First-principles data

the RPA on formation and cohesion (on r²SCAN's orbitals) run on trigonal C₃HBN (#164) finished: formation energy by the RPA = -0.47 eV per atom, cohesive energy by the RPA = 6.14 eV per atom
the RPA on formation and cohesion (on r²SCAN's orbitals) run on rock-salt MgSe (Fm-3m) finished: formation energy by the RPA = -1.53 eV per atom, cohesive energy by the RPA = 3.40 eV per atom [lab value: formation enthalpy = -272 kJ/mol (NaCl type (B1), 298 K); MgSe (phase not stated): cohesive energy = 662 kJ/mol, or 3.43 eV per atom (heats of formation)]
the RPA on formation and cohesion (on r²SCAN's orbitals) run on Zr5Pt3C (P63/mcm) (remark: from hcp Zr) finished: formation energy by the RPA = -0.95 eV per atom
the RPA on formation and cohesion (on r²SCAN's orbitals) run on rhombohedral Rh(NO₂)₃ (#146) finished: formation energy by the RPA = -0.22 eV per atom, cohesive energy by the RPA = 3.69 eV per atom